1. Ca2IrRhN2 (Pmmm): r2SCAN lowest optical phonon at the zone centre (negative if imaginary) 81.49 cm⁻¹
2. Na2Li2CaP2 (sodium lithium calcium phosphide) (R-3m), uniaxial strain ε = -1.6% along [1-100]: PBEsol lowest optical phonon at the zone centre (negative if imaginary) 133.0 cm⁻¹
3. Al5 As1 Sb4 (R3m), at a pressure of 1 GPa: PBEsol lowest optical phonon at the zone centre (negative if imaginary) 36.79 cm⁻¹, mean lattice thermal conductivity at 300 K 25.08 W/(m K), lattice thermal conductivity across the c axis at 300 K 26.94 W/(m K), mean lattice thermal conductivity at 300 K with a single isotope of each element 25.44 W/(m K)
4. Ba1 I1 Lu1 O6 (P312), +1% isotropic strain within the (0001) plane: r2SCAN lowest optical phonon at the zone centre (negative if imaginary) 73.51 cm⁻¹
5. Mg2 P4 Si1 Sn1 (I-4): MACE-MPA-0 (machine-learned potential) lowest optical phonon at the zone centre (negative if imaginary) 110.9 cm⁻¹
6. K2NiF4-type Ca2SiO4, [001]–[100] shear strain: +4.5%: rigid-ion Morse (force field) lowest optical phonon at the zone centre (negative if imaginary) 184.4 cm⁻¹
7. InGaAl4As6 (indium gallium aluminum arsenide) (P3m1): PET-MAD-S 1.6 (machine-learned potential) lowest optical phonon at the zone centre (negative if imaginary) 36.32 cm⁻¹, mean lattice thermal conductivity at 300 K 26.49 W/(m K), lattice thermal conductivity across the c axis at 300 K 32.78 W/(m K), lattice thermal conductivity along the c axis at 300 K 13.89 W/(m K), mean lattice thermal conductivity at 300 K with a single isotope of each element 26.70 W/(m K)
8. Be4CdTe5 (beryllium cadmium telluride) (I-4m2): GFN1-xTB (tight binding) lowest optical phonon at the zone centre (negative if imaginary) 47.18 cm⁻¹
9. TiMnRhGe (titanium manganese rhodium germanide) (F-43m), -0.8% isotropic strain within the (001) plane: PBEsol lowest optical phonon at the zone centre (negative if imaginary) 216.8 cm⁻¹
10. Cl1 Mg1 O6 Tl1 (P312): HSE06 lowest optical phonon at the zone centre (negative if imaginary) 73.68 cm⁻¹
11. W-Ru compound WRu3 (Pm-3m): CHGNet 0.3.0 (machine-learned potential) lowest optical phonon at the zone centre (negative if imaginary) -41.06 cm⁻¹
12. Br2 H1 K1 (I4/mcm): PBEsol lowest optical phonon at the zone centre (negative if imaginary) 36.95 cm⁻¹
13. B1 I3 (P63/m), at a pressure of 4 GPa: vdW-DF-C09 lowest optical phonon at the zone centre (negative if imaginary) 49.42 cm⁻¹
14. rock-salt InAs, uniaxial strain ε = -4.5% along [110]: HSE06 lowest optical phonon at the zone centre (negative if imaginary) 97.66 cm⁻¹
15. Pd4Ge (Cmmm): r2SCAN lowest optical phonon at the zone centre (negative if imaginary) 99.36 cm⁻¹
16. Mg-Hf-Zr compound Mg3Hf4Zr2 (P-1), at a pressure of 3 GPa: PBEsol lowest optical phonon at the zone centre (negative if imaginary) 79.64 cm⁻¹
17. CoSi2 (cobalt silicide) (P4/mmm): HSE06 lowest optical phonon at the zone centre (negative if imaginary) 212.2 cm⁻¹
18. As2 I1 La1 O4 (P4/mmm): SevenNet-0 (machine-learned potential) lowest optical phonon at the zone centre (negative if imaginary) -293.4 cm⁻¹
19. RbBe4As3 (rubidium beryllium arsenide) (P4/mmm): PBEsol lowest optical phonon at the zone centre (negative if imaginary) 64.58 cm⁻¹
20. B2 Mg1 N4 Si1 (I-42m): MACE-MPA-0 (machine-learned potential) lowest optical phonon at the zone centre (negative if imaginary) 338.3 cm⁻¹
21. Cd2 S1 Se4 Zn3 (R3m), -1.5% isotropic strain within the (11-20) plane: HSE06 lowest optical phonon at the zone centre (negative if imaginary) 28.69 cm⁻¹
22. NaAgAl2S4 (sodium silver aluminum sulfide) (I-4), +2% isotropic strain within the (001) plane: PBEsol lowest optical phonon at the zone centre (negative if imaginary) 57.28 cm⁻¹
23. Cs2MgH4 (cesium magnesium hydride) (I4/mmm): HSE06 lowest optical phonon at the zone centre (negative if imaginary) 60.65 cm⁻¹
24. Co2PtPdSi2 (cobalt platinum palladium silicide) (P4mm): vdW-DF3-opt1 lowest optical phonon at the zone centre (negative if imaginary) 101.9 cm⁻¹